HSE06+BSE gives MgO in Fm-3m a n_BSE(589 nm) of 1.851. In the lab, it shows a refractive index of 1.715 (at 1529.52 nm, 296.45 K). BLYP predicts that La2Se4Sn in C2/m, no. 12 has an average volume per atom of 35.6 Å^3/atom.